Simulation summary

When GeSi5C6 (Cm) is calculated with SCAN+rVV10, the density of states within about 0.4 eV of the Fermi level is 0.074 states/eV per atom.
We ran OFR2 on YbPt$_{3}$ (Pm-3m) and found that its density of states within about 0.4 eV of the Fermi level is 0.766 states/eV per atom.
We ran PBEsol on C substituting for N (site 3 of 6) in TaW2N3 (P3m1) (1 in 24) and found that its density of states within about 0.4 eV of the Fermi level is 0.598 states/eV per atom.
When a neutral Zr-on-Ni antisite in Zr3PtNi2Zn3 (P31m) (27-atom cell) is calculated with r²SCAN, the density of states within about 0.4 eV of the Fermi level is 0.648 states/eV per atom.
We ran r²SCAN on Fe$_{5}$Pt$_{2}$Ni$_{5}$ (C2/m) and found that its density of states within about 0.4 eV of the Fermi level is 0.655 states/eV per atom, its spin polarisation near the Fermi level is -57.41 % and its largest spin moment on one atom is 3.077 μB.
We ran GAM on substitutional germanium on the aluminum site in Y$_{2}$Pt$_{3}$Al (P6$_{3}$/mmc) (doped with 25% germanium) and found that its density of states within about 0.4 eV of the Fermi level is 0.525 states/eV per atom.
When a neutral interstitial carbon atom in HfZr$_{12}$Zn$_{3}$ (P4/mmm) (32-site supercell) is calculated with r²SCAN, the density of states within about 0.4 eV of the Fermi level is 0.928 states/eV per atom.
We ran r²SCAN+SOC on Mo$_{2}$Pd$_{10}$CuAg$_{3}$ (Amm2) and found that its density of states within about 0.4 eV of the Fermi level is 0.701 states/eV per atom.
We ran PBEsol on a neutral vacant antimony site (site 1 of 2) in Pd$_{12}$CuSb$_{3}$ (P4/mmm) (32-site supercell) and found that its density of states within about 0.4 eV of the Fermi level is 0.771 states/eV per atom.
We ran r²SCAN on substitutional calcium on the titanium site in ZrTiSe$_{4}$ (P2/m) (sublattice concentration 1/4) and found that its density of states within about 0.4 eV of the Fermi level is 0.318 states/eV per atom.
We ran HSE06 on Ti$_{2}$BiSb (P2$_{1}$) and found that its density of states within about 0.4 eV of the Fermi level is 0.452 states/eV per atom and its energy of mixing from TiBi and TiSb in the P213 structure is 6.889 meV/atom.
We ran r²SCAN on TiCu7Al5 (C2) and found that its density of states within about 0.4 eV of the Fermi level is 0.338 states/eV per atom.
We ran LDA on a neutral C vacancy (next to 3 Mo and 3 W) in W3MoC4 (P-6m2) (32-atom cell) and found that its density of states within about 0.4 eV of the Fermi level is 0.263 states/eV per atom.
When neutral antisite rhodium on the indium sublattice in IrRhIn$_{2}$ (P4/mmm) (32-site supercell) is calculated with HSE06, the density of states within about 0.4 eV of the Fermi level is 0.362 states/eV per atom.
When Si$_{2}$GeSn (Pmm2) is calculated with PBEsol, the density of states within about 0.4 eV of the Fermi level is 0.133 states/eV per atom.
When Sc$_{4}$FeGa (C2/c) is calculated with mBEEF, the density of states within about 0.4 eV of the Fermi level is 0.923 states/eV per atom.
We ran BLYP on a neutral vacant copper site in Hf$_{4}$CuZn (P4/mcc) (24-site supercell) and found that its density of states within about 0.4 eV of the Fermi level is 1.085 states/eV per atom.
When Co$_{8}$FeRu$_{5}$Ni$_{2}$ (I-42m) is calculated with HSE06, the density of states within about 0.4 eV of the Fermi level is 0.436 states/eV per atom, the spin polarisation near the Fermi level is -29.25 % and the largest spin moment on one atom is 3.299 μB.
When TiAl3-type TaPd$_{3}$ is calculated with HISS, the density of states within about 0.4 eV of the Fermi level is 0.259 states/eV per atom.
We ran PBEsol on Ti2W3N5 (P-6m2) and found that its density of states within about 0.4 eV of the Fermi level is 0.315 states/eV per atom.
When a neutral interstitial lithium atom in BaAg$_{2}$IrF$_{8}$ (P2/m) (36-site supercell) is calculated with vdW-DF-cx, the density of states within about 0.4 eV of the Fermi level is 0.436 states/eV per atom, the spin polarisation near the Fermi level is -29.05 %, the net spin moment of the cell is 1.947 μB and the largest spin moment on one atom is 0.514 μB.
When substitutional aluminum on the silicon site in Y$_{3}$Si$_{2}$ (P4/mbm) (doped with 12.5% aluminum) is calculated with LDA, the density of states within about 0.4 eV of the Fermi level is 0.858 states/eV per atom.
We ran PBEsol on neutral antisite lanthanum on the rhodium sublattice (site 2 of 3) in La$_{2}$Rh$_{4}$AuAs$_{3}$ (P-4m2) (30-site supercell) (remark: doubtful: the average over energy may be far from the value at the Fermi level itself, and can even change the other way) and found that its density of states within about 0.4 eV of the Fermi level is 0.516 states/eV per atom.
We ran r²SCAN on a neutral vacant yttrium site (next to 1 Bi, 7 Mg and 6 Y) in Mg$_{5}$Y$_{6}$Bi (Immm) (24-site supercell) and found that its density of states within about 0.4 eV of the Fermi level is 0.836 states/eV per atom.
When Ti$_{4}$AgCu$_{3}$Al$_{4}$ (Amm2) is calculated with HSE06, the density of states within about 0.4 eV of the Fermi level is 0.362 states/eV per atom, the spin polarisation near the Fermi level is 1.40 % and the largest spin moment on one atom is 1.298 μB.
When a neutral interstitial lithium atom in Ga$_{8}$N$_{3}$P$_{3}$Sb$_{2}$ (Pm) (32-site supercell) is calculated with PBEsol, the density of states within about 0.4 eV of the Fermi level is 0.144 states/eV per atom.
We ran PBEsol on Ru substituting for Fe in TiMnFe2Ir2Al2 (P-4m2) (1 in 8) and found that its density of states within about 0.4 eV of the Fermi level is 0.484 states/eV per atom, its spin polarisation near the Fermi level is 76.91 %, its net spin moment of the cell is 12.03 μB and its largest spin moment on one atom is 2.764 μB.
We ran mBEEF on V$_{2}$Al$_{3}$ (P4/m) and found that its density of states within about 0.4 eV of the Fermi level is 0.638 states/eV per atom.
When a neutral Pt vacancy in RhPt (I41/amd) (32-atom cell) is calculated with PBEsol, the density of states within about 0.4 eV of the Fermi level is 1.545 states/eV per atom.
We ran HSE06 on Cu substituting for Ru in MoRu4Al3 (I4/mmm) (1 in 16) and found that its density of states within about 0.4 eV of the Fermi level is 0.169 states/eV per atom.
When S substituting for C in Ge2SiC (R3m) (25% S) is calculated with r²SCAN, the density of states within about 0.4 eV of the Fermi level is 0.172 states/eV per atom.
When neutral antisite magnesium on the scandium sublattice in MgScAu$_{2}$ (P6$_{3}$/mmc) (32-site supercell) is calculated with r²SCAN+SOC, the density of states within about 0.4 eV of the Fermi level is 0.503 states/eV per atom.